DFT results

Crystal, Space group, System, Functional, Formation energy E_f [eV]
ordered W0.5Mo0.5N, P3m1, "neutral B at an interstitial site, 36-atom cell, chemical potentials of the pure elements", PET-OMat-S (machine-learned potential), 0.12
PbSnSeTe, R3m, "neutral Pb-on-Sn antisite defect, 28-atom cell, chemical potentials of the pure elements", DFT-PBEsol, -0.16